Calculated properties

| formula | symmetry | method | result |
|---|---|---|---|
| SrCaMgF6 | P-31c | r2SCAN | electrons per atom (filled shells, F 2p) 5.8; band centre from the valence band top (filled shells, F 2p) -0.90 eV |
| Nb6FeRu5 | C2/m, #12 | r2SCAN | nearest neighbours (Nb–Fe) 2.66 Å; nearest neighbours (Nb–Ru) 2.69 Å |
| Y3Mo2N6 | I4/mmm, #139 | r2SCAN | field gradient Vzz (Mo) 17.0 ×10²¹ V/m²; field gradient's asymmetry (Mo) 0.00; quadrupole coupling size (Mo) 9.06 MHz; highest NQR line (Mo) 2.72 MHz |
| RhZn2 | I4_1/amd, #141 | r2SCAN | mean Bader charge (Rh) -0.59 e; mean Bader charge (Zn) 0.29 e |
| CoRh2Ir9 | P4/mmm | r2SCAN | log moment slope with log volume 1.59; hydrostatic bulk modulus 341 GPa |
| BaCuSnAs2 | C2/m, #12 | r²SCAN+rVV10 | mean interband ε2 from 800 to 2500 nm 12 |
| NiGa2VO6 | C2/c | r²SCAN+U | nearest neighbours (Ga–O) 1.83 Å; nearest neighbours (V–O) 1.84 Å; nearest neighbours (Ni–O) 2.06 Å |
| La8P3OSe4 | R-3m, #166 | r²SCAN+rVV10 | nearest neighbours (La–O) 2.80 Å; nearest neighbours (La–P) 2.92 Å; nearest neighbours (La–Se) 3.05 Å |
| In2Sn2S5 | C2/m, #12 | r²SCAN+rVV10 | energy above hull 149 meV/atom; cohesive energy 3.58 eV/atom; density 4.18 g/cm³; formation energy with spin-orbit coupling -0.507 eV/atom |
| Sr2CoCuN | P4/mmm, #123 | r2SCAN | interband ε2 (3 eV) 8.6; interband ε2 (5 eV) 3.6 |
| BaSr2RhO5 | Immm, #71 | r2SCAN | net moment 0.00 μB/atom |
| Ni4Pd4Cu5 | I4/m, #87 | r2SCAN | nearest neighbours (Ni–Ni) 2.42 Å; nearest neighbours (Ni–Cu) 2.56 Å; nearest neighbours (Pd–Cu) 2.56 Å |